alpha-AlF$_{3}$, Na$_{\mathrm{Al}}$ | DD-RSH-CAM (remark: this charge state isn't settled) | shortest Na–F bond length, q = +3: 2.07 Å | magnitude of the Na displacement from its lattice site for defect charge +3: 0.85 Å | shortest Na–F bond length, q = +2: 1.97 Å | magnitude of the Na displacement from its lattice site for defect charge +2: 1.23 Å | shortest Na–F bond length, q = +1: 1.96 Å | magnitude of the Na displacement from its lattice site for defect charge +1: 0.72 Å